* Na9Ag3Sb4O16 [P2]: HISS hole conductivity effective mass (directional harmonic mean) 1.920 m_0
* Mg3Se2Te [Cc]: r2SCAN+rVV10 (remark: doubtful) hole conductivity effective mass (directional harmonic mean) 0.925 m_0
* In5GaAl2As8 [Amm2]: r2SCAN hole conductivity effective mass (directional harmonic mean) 0.115 m_0, In3AlAs4–Ga3AlAs4 mixing energy (I-42m endmembers as reference) 11.70 meV per atom
* PbZnSeTe [P3m1], nanosheet, 3-layer slab: SOGGA hole conductivity effective mass (directional harmonic mean) 0.706 m_0
* BaAlInPo4 [I222]: BEEF-vdW hole conductivity effective mass (directional harmonic mean) 0.223 m_0
* ordered Mg0.2Cd0.8Te [R3m]: r2SCAN hole conductivity effective mass (directional harmonic mean) 0.272 m_0
* SnPbGe4Si10 [Amm2]: r2SCAN hole conductivity effective mass (directional harmonic mean) 0.153 m_0, median optical transition energy E_med 3.717 eV, SnGe2Si5–PbGe2Si5 mixing energy (I-42m endmembers as reference) 0.396 meV per atom
* Pb6S5Te [C2/m]: PBEsol (remark: doubtful: the gap is so narrow that the bands may be inverted) hole conductivity effective mass (directional harmonic mean) 0.107 m_0
* Ag2TeI4 [I4/m]: LDA (remark: doubtful) hole conductivity effective mass (directional harmonic mean) 2.813 m_0
* BaSrSO [I-4m2]: LDA hole conductivity effective mass (directional harmonic mean) 0.598 m_0, highest Gamma-point phonon wavenumber of the calculated cell 382.4 cm-1
* ordered SrSe0.75Te0.25 [I4/mmm]: TASK hole conductivity effective mass (directional harmonic mean) 0.530 m_0
* CsRhSe2 [R-3m]: PBEsol (remark: doubtful) hole conductivity effective mass (directional harmonic mean) 0.850 m_0